CuI₂Br₄ (P1) was studied in r2SCAN+rVV10, where its enthalpy of formation equals -0.14 eV atom⁻¹.
TiNiRhCu (Pmmm) was studied in r²SCAN, where its Re(ε) at 633 nm equals 12 and its imaginary part of the dielectric function at 633 nm equals 57.
Within r²SCAN, Li₄AmSb₂ (R-3m) is found to have a V/N of 22.2 Å³/atom.
Within r²SCAN, CuZn₂AlS₄ (I-42m) is found to have a ratio of bulk to shear moduli (K/G) of 2.25, a longitudinal wave velocity of 5.88 km/s, a transverse sound velocity of 3.10 km/s, an average sound speed v_avg of 3.47 km/s, a Debye temperature TD of 387 K and a κL,min of 0.95 W/m-K.
Mg5Pt2Bi2 (Cmce) was studied in r²SCAN, where its reflectivity at 450 nm equals 70 %, its reflectivity at 550 nm equals 69 %, its reflectivity at 633 nm equals 63 % and its reflectivity at 650 nm equals 64 %.
Sr₄Nb₃VO₁₂ (Im-3m) was studied in HSE, where its theoretical band gap equals 0.00 eV.
Within r2SCAN+rVV10, CaLaTe2 (P63/mmc) is found to have a DOS at EF of 0.12 per eV per atom.
Within r²SCAN, CaPdAuSi₂ (I-4m2) is found to have a calcium electric field gradient (Vzz) of -0.10 ×10²¹ V/m², an asymmetry parameter of the electric field gradient at Ca of 0.00, a magnitude of CQ(Ca) of 0.103 MHz, a frequency of the uppermost Ca NQR line of 0.022 MHz, a palladium electric field gradient (Vzz) of 1.17 ×10²¹ V/m² and an asymmetry parameter of the electric field gradient at Pd of 0.00.
Ti₂Pt₂AlSb (I-42d) was studied in r²SCAN, where its average Bader volume of Ti equals 10.8 Å³, its average Bader volume of Pt equals 30.0 Å³, its average Bader volume of Al equals 7.7 Å³ and its average Bader volume of Sb equals 23.6 Å³.
Within r²SCAN, Fe₇Al₃H₂ (Cmmm) is found to have a hydrogen electric field gradient (Vzz) of 0.11 ×10²¹ V/m², an asymmetry parameter of the electric field gradient at H of 0.95, a magnitude of CQ(H) of 0.0075 MHz and a frequency of the uppermost H NQR line of 0.0074 MHz.
K₃ScOs₂O₉ (P-3m1) was studied in r²SCAN, where its DOS at EF equals 0.26 per eV per atom.
Within r²SCAN, V₂MnFe (P4/mmm) is found to have an average partial charge on vanadium by Bader partitioning of 0.68 e, an average partial charge on manganese by Bader partitioning of -0.55 e and an average partial charge on iron by Bader partitioning of -0.81 e.